Computed values

wurtzite gallium nitride (P6₃mc, hexagonal), Al_Ga-Cd_Ga, net charge -1 e by r2SCAN meta-GGA (remark: such values missed their lab check) → initial-state chemical shift of the nitrogen 1s binding energy for one atom 1.2 Å from the centre of the defect, referenced to the perfect lattice -1.23 eV, average change in nitrogen 1s binding energy from its perfect-crystal value for 2 atoms 2.5 Å from the defect center (initial-state approximation) -0.50 eV, N 1s binding energy shift from the defect-free crystal in the initial-state approximation, for one atom 2.7 Å from the defect centre (lower value of 2 site types at this distance) -0.99 eV, initial-state N 1s core-level binding energy shift relative to the pristine crystal for an atom 2.7 Å from the defect center (higher value of 2 inequivalent site types at that distance) -0.93 eV, initial-state chemical shift of the nitrogen 1s binding energy for one atom 3.3 Å from the centre of the defect, referenced to the perfect lattice -0.57 eV, initial-state chemical shift of the nitrogen 1s binding energy for one atom 3.6 Å from the centre of the defect, referenced to the perfect lattice -0.96 eV